{"compound": "Pb3SeO6", "space_group": "Cmcm", "method": "LAK", "remark": "doubtful", "hole effective mass mh* harmonically averaged over directions [m_e]": 3.618}
{"compound": "YScAl2O6", "space_group": "P-3m1", "method": "revTPSS", "hole effective mass mh* harmonically averaged over directions [m_e]": 1.162}
{"compound": "vacancy-ordered double perovskite Rb2SnBr6", "system": "-2.25% biaxial strain in the (001) plane, other dimensions held", "method": "r²SCAN", "remark": "doubtful", "hole effective mass mh* harmonically averaged over directions [m_e]": 1.052}
{"compound": "PbZrO3", "space_group": "P4mm", "system": "+2% biaxial strain in the (001) plane, other dimensions held", "method": "PBEsol", "hole effective mass mh* harmonically averaged over directions [m_e]": 0.626, "average in-plane stress (tensile positive) [GPa]": 5.828}
{"compound": "K3ClI2", "space_group": "P-3m1", "method": "LAK", "hole effective mass mh* harmonically averaged over directions [m_e]": 1.242}
{"compound": "Ag3BO3", "space_group": "R-3c", "method": "PBE", "remark": "doubtful", "hole effective mass mh* harmonically averaged over directions [m_e]": 2.560}
{"compound": "LaAgO2", "space_group": "R-3m", "method": "PBEsol", "hole effective mass mh* harmonically averaged over directions [m_e]": 1.271}
{"compound": "HgPbSSe", "space_group": "Pmm2", "method": "r²SCAN", "remark": "doubtful", "hole effective mass mh* harmonically averaged over directions [m_e]": 0.893}
{"compound": "SnGeO2", "space_group": "P4/nmm", "method": "LDA (VWN)", "hole effective mass mh* harmonically averaged over directions [m_e]": 1.096}
{"compound": "Zn3STe2", "space_group": "P3m1", "method": "PBEsol", "hole effective mass mh* harmonically averaged over directions [m_e]": 0.191}
{"compound": "alpha-Al2O3", "space_group": "R-3c", "system": "-3.6% biaxial strain in the (0001) plane, other dimensions held", "method": "PBE", "hole effective mass mh* harmonically averaged over directions [m_e]": 1.226, "elastic strain energy [meV/atom]": 47.08, "average in-plane stress (tensile positive) [GPa]": -25.26}
{"compound": "alpha-Si3N4", "space_group": "P31c", "system": "-0.5% uniaxial strain along [0001]", "method": "PW91", "hole effective mass mh* harmonically averaged over directions [m_e]": 1.374}
{"compound": "YSc2N3", "space_group": "C2/m", "method": "GLLB-SC", "hole effective mass mh* harmonically averaged over directions [m_e]": 0.439}
{"compound": "Ta2O5", "space_group": "Cmmm", "system": "+4.5% uniaxial strain along [100], other dimensions held", "method": "PBEsol", "hole effective mass mh* harmonically averaged over directions [m_e]": 2.317, "elastic strain energy [meV/atom]": 29.45, "longitudinal stress in uniaxial tension (+) or compression (−) [GPa]": 14.78}
{"compound": "BiScAl2O6", "space_group": "I-42m", "method": "GLLB-SC", "hole effective mass mh* harmonically averaged over directions [m_e]": 1.036}
{"compound": "ordered SnSe1.25S0.75", "space_group": "Cm", "method": "PBE+D3(BJ)", "hole effective mass mh* harmonically averaged over directions [m_e]": 0.769, "Voigt–Reuss–Hill shear modulus [GPa]": 20.82, "Hill Young's modulus EH [GPa]": 51.96, "Voigt-Reuss-Hill Poisson ratio ν_VRH": 0.248}
{"compound": "ordered MgSe0.75Te0.25", "space_group": "Cm", "method": "PBE", "remark": "doubtful", "hole effective mass mh* harmonically averaged over directions [m_e]": 0.539}
{"compound": "AlBN2", "space_group": "R3m", "system": "-0.5% uniaxial strain along [0001]", "method": "PBEsol", "remark": "doubtful", "hole effective mass mh* harmonically averaged over directions [m_e]": 0.700}
{"compound": "Al2TaNbO8", "space_group": "Cm", "system": "-0.75% biaxial strain in the (001) plane", "method": "WC", "hole effective mass mh* harmonically averaged over directions [m_e]": 2.748, "elastic strain energy [meV/atom]": 1.605, "average in-plane stress (tensile positive) [GPa]": -2.984}
{"compound": "InYO3", "space_group": "P3m1", "method": "mBJ", "remark": "doubtful", "hole effective mass mh* harmonically averaged over directions [m_e]": 1.436}
{"compound": "KNa2LiO2", "space_group": "I4mm", "method": "PBEsol+D4", "hole effective mass mh* harmonically averaged over directions [m_e]": 2.585}
{"compound": "BaHfTi2O7", "space_group": "Imma", "system": "at 12 GPa", "method": "r²SCAN", "hole effective mass mh* harmonically averaged over directions [m_e]": 0.780}
{"compound": "ordered MnTe0.75Se0.25", "space_group": "R-3m", "method": "PBE", "hole effective mass mh* harmonically averaged over directions [m_e]": 0.271, "largest atomic spin magnetic moment [μB]": 4.100}
{"compound": "Cs4SnS4", "space_group": "P-43m", "method": "PBEsol", "remark": "doubtful", "hole effective mass mh* harmonically averaged over directions [m_e]": 2.469}